First-principles data

1. Si3N4/Si(001) stack, Si atom (bonded to 4 Si at 2.35 to 2.42 Å; 2.3 Å from the defect's centre; 7.8 Å into the Si from the other interface) at a Si vacancy (charge -1; spin moment 1 μB; 9.3 Å into the Si from the interface) in a stack: PBEsol ΔSCF on HSE06 geometries (remark: atoms' shifts narrowly missed their lab check; one small model of the interface; the frozen core made Si's shifts 12% too large in test molecules) initial-state Si 2p binding energy shift relative to the same atom in the defect-free structure -0.28 eV, final-state (screening) contribution to the Si 2p binding energy shift relative to the same atom in the defect-free structure -0.09 eV